Simulation summary

r²SCAN molecular dynamics gives one impact of a neutral 50 eV Ar atom on bare Si(100), with buckled dimers (p(2×2)) (incident at 55° from the normal, on a line that passes 1.52 Å from Si 0.7 Å below the top and 1.34 Å from Si 1.4 Å below the top, slab at 0 K) (remark: not checked against measurements; one trajectory, not a mean) a KE of reflected Ar of 1.06 eV, a retained energy fraction of reflected Ar of 2.1 %, a kinetic energy of the Si ejected from the front of 19.02 eV, an exit angle of the Si ejected from the front (from the normal) of 59 degrees, an outgoing angle of the reflected argon atom with respect to the surface normal of 32 deg and a total scattering angle of reflected Ar with respect to the incident beam direction of 93 deg.
r²SCAN molecular dynamics predicts that one impact of a neutral 50 eV Ar atom on clean (111) surface of copper (projectile launched 55° from the normal, aimed to miss one top-layer copper atom by 1.26 Å and another by 0.38 Å, 0 K substrate) (remark: one trajectory, not a mean) has a KE of reflected Ar of 33.70 eV, a retained energy fraction of reflected Ar of 67.4 %, an outgoing angle of the reflected argon atom with respect to the surface normal of 55 deg and a total scattering angle of reflected Ar with respect to the incident beam direction of 70 deg.